Computed values

With HSE06, we obtain for Sc2TiVO6 [R3, no. 146] (remark: not the ground state) a calculated band gap of 1.61 eV.

With r²SCAN, we obtain for TiNbSi4 [C2/m, no. 12] ((001)-plane biaxial strain: +1.5%) a calculated band gap of 0.00 eV.

Calculations on ordered Sn2.5Si1.5C [Imm2, no. 44] with optB88-vdW yield a calculated band gap of 0.00 eV.

Calculations on NbFeIrNi [Pmmm, no. 47] (two-up, one-down spin sequence) with r²SCAN yield a calculated band gap of 0.00 eV.